| Compound | System | Functional | Remark | Result |
|---|---|---|---|---|
| tetragonal (P42/nmc) Hf0.5Zr0.5O2:Sc with Sc at a cation-site fraction of 6.25% and compensating V_O at an O-site fraction of 1.56% | clamped to the polar phase's (001) plane at -1% biaxial strain, in its own lowest orientation, one quasi-random Hf15Zr15Sc2O63 cell | HSE06 on r2SCAN+rVV10 geometries | not checked against measurements | highest filled level relative to the polar Pca21 film's (aligned at the anions) -0.11 eV; lowest empty level relative to the polar Pca21 film's (aligned at the anions) 0.49 eV |
| one Na atom on a free-standing 1H-MoS2 sheet with an O impurity on one S site of the upper surface | where it lands from below | r2SCAN+rVV10 | - | Bader charge of Na 0.91 e; shortest Na-S distance 2.75 Å |
| (001) rs-MgO/rs-BeO SL | 7 and 1 cation planes in turn, stress-free, space group P21, pseudocubic axes a ≤ b | PBEsol on r2SCAN+rVV10 geometries | not checked against measurements; functionals give different space groups | mean Born effective charge of O along a -1.93 e; mean Born effective charge of O along b -1.96 e; mean Born effective charge of O along c -1.97 e |
| gaseous SnH2(NHMe2) | - | PBE0-D3(BJ) | - | dipole moment 4.58 D; HOMO energy -5.57 eV; calculated HOMO-LUMO gap 4.76 eV; zero-point energy 281.4 kJ/mol; standard entropy at 298 K 352 J/(mol K); harmonic wavenumber of the strongest infrared band 1671 cm-1 |